Simulation summary

| Compound | Case | Theory | Remark | Result |
|---|---|---|---|---|
| amorphous mixed oxide of indium, gallium and zinc in the atomic proportions 1:3:6 | Zn atom (with a share of the trapped electrons; neighbours O at 1.98 and 2.07 Å; H at 1.69 Å; nearest metal Ga at 2.58 Å; 1.67 Å from the defect) at an O vacancy with one H 2.9 Å away (charge -1; as H on metal; the missing O was bonded to 1 Ga and 3 Zn; the metals nearest to the vacant site are Zn at 1.7 Å, Ga at 1.7 Å, Zn at 1.7 Å, Zn at 2.6 Å and Zn at 2.9 Å) | LAK on r²SCAN geometries | such values missed their lab check; a learned potential made the glass; metals trap two of the electrons, and in HSE06 such forms are almost never as stable as charge +1 | ⁶⁷Zn C_Q 16.6 MHz; quadrupolar asymmetry parameter ηQ 0.68 |
| Si0.5Ge0.5(100) with Si–OH and Ge–H on every dimer, alternating sides along the dimer row | Ti atom (in C6H18N3Ti; bonded to 3 N, and to O of the surface) of the adsorbed product of the step O-H* + Ti(NMe2)4 → O-Ti(NMe2)3* + HNMe2, coverage 0.82 per nm² | r²SCAN ΔSCF on r²SCAN+rVV10 geometries | not checked against measurements; one random arrangement of the alloy; the product may have lower forms; less sure for a transition metal in a compound | initial-state part of the Ti 2p3/2 shift (relative to Ti bonded to 4 N in gaseous Ti(NMe2)4) 0.65 eV |
| single cobalt adatom on Mo(110) whose surface layer is a quarter Ta | - | r²SCAN+rVV10 | this method missed its lab check on metal adatoms; functionals disagree on its spin; the added element's arrangement is assumed | adatom adsorption energy, E_ads = E(slab+atom) − E(slab) − E(atom) -4.329 eV |
| amorphous mixed oxide of indium, gallium and zinc in the atomic proportions 5:1:6 | O atom (bonded to 3 In; 2.87 Å from the defect) at an O vacancy (charge +2; the missing O was bonded to 3 In and 1 Ga; nearest metals In at 2.4 Å, In at 2.5 Å, Ga at 2.6 Å, In at 2.8 Å and Zn at 3.4 Å) | LAK on r²SCAN geometries | such values missed their lab check; a learned potential made the glass | ¹⁷O quadrupolar coupling constant C_Q -4.73 MHz |
| anatase TiO2 co-doped with 1 Mg and 2 Sb on Ti sites per 16 formula units | lowest arrangement found, stress-free, space group C2 | r²SCAN+rVV10 | not checked against measurements | ⟨Sb–X⟩ bond length 1.964 Å; effective co-ordination number of antimony 6; ⟨Ti–X⟩ bond length 1.946 Å; effective co-ordination number of titanium 5.9; ⟨Mg–X⟩ bond length 2.047 Å; effective co-ordination number of magnesium 5.9 |
| clean TiO2 anatase (101) | ordered monolayer of the phosphonic acid C11H26NO3P (R-PO(OH)2 → RPO3H* + H*, R = 11-aminoundecyl, H* on a surface anion), 2.58 molecules per nm², 1 per cell | optB88-vdW on rev-vdW-DF2 geometries | not checked against measurements | per-molecule reaction energy ΔEr (from the uncoated surface and gaseous reactant, ΔEr < 0 favorable) -3.69 eV |
| a 4-atom Nb cluster on α-cristobalite SiO2(101) with 4.9 single silanols per nm² | lowest form found, unreacted with the surface | DFT-PBEsol | the same calculation in r2SCAN+rVV10 missed its lab check; may include a change of the surface itself; rests on an intact structure that is metastable against reacting with the surface; a lower structure may have been missed; the program warned about an electronic state | Eb = (E_slab + n E_atom − E_cluster/slab)/n 4.47 eV |
| bare W(110) surface | ordered monolayer of the carboxylic acid C13H23F3O2 (R-COOH → RCOO* + ½ H2, R = 12,12,12-trifluorododecyl), 3.54 molecules per nm², 1 per cell | r²SCAN+rVV10 on rev-vdW-DF2 geometries | not checked against measurements | bare-surface work function Φ0 5.02 eV |
| Hf_In point defect close to the interface of amorphous HfO2 on amorphous In2O3 | 3.0 Å into the amorphous In2O3 from interface 1, at a site bonded to 6 O | DFT-HSE06 | one site in one model | net spin moment of the cell at charge +1 0.00 μB; nearest-neighbor distance of the Hf atom, to O, charge state +1 2.035 Å; IAO partial charge on Hf (charge state +1) 1.62 e |
| Th substituting for Ir at the Σ9 (221)[1-10] symmetric tilt grain boundary in fcc Ir | one Th atom per 0.45 nm² of boundary, pulled along its normal at 0 K with the lateral lattice held, 76-site bicrystal 5.4 Å across at its narrowest with boundaries 13 Å apart | RPBE | not checked against measurements; a rearranged structure's, as it gave way in part first, so it may depend much on the loading steps; usually a few % past an instability | ideal tensile strength (ITS, max. normal stress) 18.5 GPa |
| *CHCHCCHCH → *CHCHCCHC + *H over Rh(100) | - | rev-vdW-DF2 | this method missed its lab check | Ea from the adsorbed reactant 0.99 eV |
| amorphous indium zinc oxide with an atomic In:Zn ratio of 1:5 | O atom (bonded to 2 In and 1 Zn at 1.94 to 2.17 Å), defect-free, quenched sample 5 | HSE06 on r²SCAN geometries | such values missed their lab check; a learned potential made the glass | ¹⁷O quadrupolar coupling constant C_Q 4.02 MHz |